Calculated properties

crystal; symmetry; system; method; remark; result
initially bare Si0.5Ge0.5(100), with buckled dimers (p(2×2)), after adsorbing 9.8 H per nm²; -; reaction 1/2 H2(g) → H(surface), 1.23 nm² cell; RPBE//r2SCAN+rVV10; "r2SCAN+rVV10 missed its lab check on metals; a rebuilt layer, which a real surface needn't reach; one random arrangement of the alloy"; "mean reaction energy between zero coverage and this coverage -0.38 eV; mean differential reaction energy over the coverage step from 8.2 per nm² to this coverage 0.06 eV"
the transition state of the gas-phase protolysis SiH(N(CH3)2)(OH)2 + H2O → Si(N(CH3)2)(OH)3 + H2; -; singlet path; ωB97X-D3(BJ); -; "Si-H distance (breaking bond) 1.79 Å; bond order (Mayer) of the Si–H bond undergoing cleavage 0.51; H-O distance (breaking bond) 1.12 Å; bond order (Mayer) of the H–O bond undergoing cleavage 0.55; length of the forming Si–O bond 1.85 Å; Mayer bond order (MBO) of the Si–O bond being formed 0.70"
cubic diamond (C); -; point defect N_i, 0 charge state, C_2v configuration; RPBE at r2SCAN's lattice; -; d_min(N–C) at the defect 1.274 Å
clean (-111) face of HfO2 in the monoclinic phase; -; N atom (bonded to 3 F, and to Hf of the surface) of intact adsorbed NF3, adsorbed at a surface density of 0.76 × 10¹⁴ per cm²; r2SCAN on r2SCAN+rVV10 geometries; "at best metastable, as a reacted form is lower; less sure, as electrons probably drifted into a level that the hole pulls down"; "Bader charge on core-ionised N, counting the hole's positive charge 0.48 e; number of electrons gained by the adsorbate on core-hole formation from Bader analysis, which overestimates the charge transfer 0.46"
amorphous mixed oxide of indium, gallium and zinc in the atomic proportions 4:1:1; -; In atom (bonded to 5 O at 2.10 to 2.18 Å), undefected host, quenched structure no. 5; DFT-r2SCAN; "such values missed their lab check, which had only other elements; a learned potential made the glass"; "¹¹⁵In quadrupolar coupling constant C_Q -164 MHz; asymmetry parameter η of the electric field gradient tensor 0.89"
2H-WS2 (P63/mmc) with V on 3.12% of the W sites (5.7×10²⁰ cm⁻³); -; bulk layered crystal, periodic array of neutral dopants, at the undoped r2SCAN+rVV10 lattice, no spin-orbit coupling; LAK on r2SCAN+rVV10 geometries; not checked against measurements; "energy difference between the valence band edge and the Fermi level (E_v − E_F) 0.329 eV; depth of the Fermi level below the CBM 1.474 eV"
bare CoSi2(111), ending in a Si-Co-Si trilayer; -; ordered monolayer of the phosphonic acid C12H27O3P (R-PO(OH)2 → RPO3H* + ½ H2, R = dodecyl), coverage 4.1 molecules nm⁻², 2 per surface cell; rev-vdW-DF2; "this kind of calculation missed its lab check; a proton has passed between the heads, so the equation gives their average form; includes a rearrangement of the surface"; z_max(molecules) − z_max(uncoated surface), excluding H atoms 13.8 Å
initially bare α-Al2O3(0001), then modified (added HF: 0.7 per nm²); -; recoil ejection of F from the surface, outermost F atom with 1 F-Al bond to the surface, 8.389 eV recoil along the outward surface normal, 1.37 nm² cell, 0 K, single trajectory; r2SCAN molecular dynamics; the fragment may still share charge with the slab where its flight was stopped; "instantaneous E_k of F in the surface-normal direction at 6.05 fs 6.76 eV; instantaneous E_k of F in the surface-normal direction at 13.03 fs 4.87 eV; instantaneous E_k of F in the surface-normal direction at 19.8 fs 3.69 eV; instantaneous E_k of F in the surface-normal direction at 28.77 fs 2.73 eV; instantaneous E_k of F in the surface-normal direction at 39.27 fs 2.21 eV"
unfunctionalized ZrN(100); -; ordered monolayer of the thiol C10H5F17S (R-SH → RS* + ½ H2, R = 1H,1H,2H,2H-perfluorodecyl), coverage 2.73 molecules nm⁻², 2 per surface cell; BEEF-vdW on rev-vdW-DF2 geometries; "this kind of calculation missed its lab check; such changes were mostly too negative"; WF shift vs. uncoated substrate 1.08 eV
first intermediate in the aqueous cleavage of the Si-Si bond of SiF3-SiH2PH2 (a cluster model of phosphorus-doped silicon) by OH⁻; -; "3 further explicit waters, etchant at 1 mol/L, associative path; at this point: adduct"; ωB97M-V/SMD//B3LYP-D4; -; "WBI(Si–Si_leaving) 0.86; charge of the central Si in Knizia's intrinsic atomic orbital scheme 1.66 e; IAO atomic charge on the departing Si atom 0.25 e; WBI(Si–O, new bond) 0.74"
single N adatom on monolayer MoTe2; -; -; rev-vdW-DF2; "not checked against measurements; the adatom is metastable, as it's lower once it enters or rearranges the surface"; E_ads (vs. isolated atom, negative = bound) -3.317 eV
the reaction Al(dmap)I* → Al(dmap)* + I* on Al-terminated Ni2Al3(10-11); -; dmap: 1-dimethylamino-2-propoxide; r2SCAN+rVV10//rev-vdW-DF2; the same calculation in rev-vdW-DF2 missed its lab check; energy barrier for the surface reaction from the adsorbed initial state 0.30 eV
InP; -; nearest-neighbor Si_In–Mg_In pair, charge 0, Cs symmetry, atom: the defect's Si, with 4 P as neighbours; DFT-r2SCAN; further local modes may be missing; "on-site IFC along the stiffest principal axis (rest of the lattice fixed) 12.8 eV/Å²; intermediate principal value of the onsite force-constant tensor Φ_ii (all other atoms clamped) 11.7 eV/Å²; self-force constant along the softest principal axis with the rest of the lattice frozen 11.5 eV/Å²"
Pt2Si; I4/mmm; free-standing 0.41 nm thick (112) film, 2 atomic layers; DFT-r2SCAN; -; density of states at the Fermi level 0.439 states/(eV atom)
ZnTe (F-43m) at 6.25% Cl occupancy of the Te site (1.1×10²¹ Cl atoms per cm³); -; neutral dopants in a periodic supercell, lattice constants fixed at the undoped r2SCAN+rVV10 values, without SOC; HSE06 on r2SCAN geometries; not checked against measurements; "rigid-band Fermi level above the CBM of the pristine host at the same electron density 0.731 eV; DOS(E_F) of the pristine host under equivalent rigid-band electron doping 7.1e+21 per eV per cm³"
amorphous ternary oxide containing indium and zinc in a mole ratio of 5 to 1; -; "O atom (bonded to 2 In and 1 Zn; 2.54 Å from the defect) at an O vacancy holding one H (charge +1; as H on metal; the missing O was bonded to 4 In; nearest metals In at 2.0 Å, In at 2.4 Å, In at 2.4 Å, In at 2.9 Å and In at 3.4 Å)"; LAK on r2SCAN geometries; "such values missed their lab check; a learned potential made the glass"; ¹⁷O QCC (C_Q) 5.77 MHz
an extra Ge atom in amorphous Zr2Al2O7; -; charge +1, mean over cells' lowest sites; DFT-r2SCAN; "this method missed its lab check; a learned potential made the glass; charge or spin leaves the guest in some cells"; shortest interatomic distance from Ge 1.90 Å
gas-phase ligand exchange Ta((CH3)3CN)(N(CH3)2)3 + AlH(CH3)2 → TaH((CH3)3CN)(N(CH3)2)2 + Al(N(CH3)2)(CH3)2; -; -; collision-limit rate theory on PBE0-D3(BJ)//ωB97X-D3(BJ); "not checked against measurements; no saddle was found, and the real rate may be far lower; the pair may be trapped as a complex"; "log10 of an upper limit on the rate constant (cm³ molecule⁻¹ s⁻¹) at 100 °C in the high-pressure limit -9.5; log10 of an upper limit on the rate constant (cm³ molecule⁻¹ s⁻¹) at 200 °C in the high-pressure limit -9.5; log10 of an upper limit on the rate constant (cm³ molecule⁻¹ s⁻¹) at 300 °C in the high-pressure limit -9.4; log10 of an upper limit on the rate constant (cm³ molecule⁻¹ s⁻¹) at 400 °C in the high-pressure limit -9.4"
zircon-type ZrSiO4; -; point defect v_Zr, charge -1, spin 1/2, about C1 symmetry, nucleus: Zr with 8 O at 1.98 to 2.38 Å, 2.38 Å from the atom with the most spin; r2SCAN on HSE06 geometries; "this charge is never the stable one; the state is in doubt; the isotropic part lacks core polarization; in a test radical the isotropic part was over 25% off the all-electron value"; ⁹¹Zr anisotropic hyperfine coupling constant b (A∥ = a + 2b) 0.39 MHz
MgO; -; nearest-neighbor H_i–Ti_Mg pair, charge +1, atom: O with 1 Ti at 2.10 Å and 5 Mg at 2.13 to 2.21 Å, 2.1 Å from the defect; PBEsol ΔSCF on r2SCAN geometries; such values missed their lab check; O 1s core-level shift relative to the perfect crystal 0.60 eV
the reaction HCN* → CH* + N* on Al/Cu-terminated θ-CuAl2(101); -; -; RPBE//rev-vdW-DF2; "not checked against measurements; the surface itself rearranges"; reaction energy E_rxn, non-interacting separate adsorbates -0.38 eV
c-BN; -; nearest-neighbor v_N–Be_B pair, charge state 0; DFT-r2SCAN; such values missed their lab check, which had only other elements; mean initial-state B 1s binding energy shift of 3 atoms at 2.0 Å from the defect centre, relative to the pristine crystal 0.49 eV
NaCl; #225; under uniaxial tension along [111], all other stress components relaxed; RPBE; "the same calculation in r2SCAN missed its lab check; in r2SCAN an instability sets in before the peak"; ideal tensile strength σ_ideal at the first Cauchy stress maximum 9.64 GPa
gas-phase protolysis WH2Cp2 + PH3 → WH2(PH2)Cp + CpH; -; -; transition-state theory with Eckart tunneling on PBE0-D3(BJ)//ωB97X-D3(BJ); the same calculation in ωB97M-V missed its lab check on rates; "log10(k_∞/cm³ molecule⁻¹ s⁻¹) at 100 °C -40.1; log10(k_∞/cm³ molecule⁻¹ s⁻¹) at 200 °C -33.3; log10(k_∞/cm³ molecule⁻¹ s⁻¹) at 300 °C -29.5; log10(k_∞/cm³ molecule⁻¹ s⁻¹) at 400 °C -27.0"